DFT results

Formula & Functional & Remark & Rate per path of descending the step by a hop (25 °C) [s⁻¹] & Rate per path of descending the step by a hop (100 °C) [s⁻¹] & Rate per path of descending the step by a hop (250 °C) [s⁻¹] & Rate per path of descending the step by a hop (400 °C) [s⁻¹] \\
\hline
a single Ni adatom at a B step (with a triangular microfacet) of Al(111) & transition-state theory on RPBE with r²SCAN+rVV10's prefactor & the same calculation in r2SCAN+rVV10 missed its lab check on barriers; the adatom is metastable, as it's lower once it enters or rearranges the surface & 500000 & 1.2e+07 & 4.3e+08 & 3.2e+09 \\